Na2Li2CaBi2 [#166]
functional: PET-MAD-S 1.6 (machine-learned potential)
elastic constant C44: 18.46 GPa
Poisson's ratio (Hill average): 0.183
longitudinal speed of sound in a polycrystal: 3.343 km/s
transverse speed of sound in a polycrystal: 2.082 km/s
elastic Debye temperature: 228.9 K

Ti2Si5C5Sn2 [#160]
functional: DFT (r2SCAN)
density: 4.362 g/cm³
mean distance to the nearest neighbour: 2.016 Å
lattice constant a: 3.204 Å
lattice constant c: 68.56 Å
mean distance from the Ti site to its 4 nearest neighbours: 2.666 Å

In7P5As2 [#119]
functional: DFT (r2SCAN)
hole mass (harmonic mean over directions): 0.137 m_e

Mn2B (dimanganese boride) [#140]
functional: DFT (r2SCAN)
lattice constant a: 5.022 Å
lattice constant c: 4.071 Å
density: 7.808 g/cm³
mean distance to the nearest neighbour: 2.110 Å
shortest distance from B to its first shell of neighbours: 2.036 Å
longest distance from B to its first shell of neighbours: 2.147 Å
observed: a = 5.15, c = 4.21 Å (CuAl2 type (C16)), density 7.2 g/cm³ (tetragonal, 298 K)